{"formula": "Rb3As", "sg": "P6_3/mmc, hexagonal", "case": "Ge at the As position, 1 out of 6", "xc": "GGA-PBEsol", "remark": "doubtful: it includes the strain energy of another functional's geometry", "substitution energy [eV]": 1.8}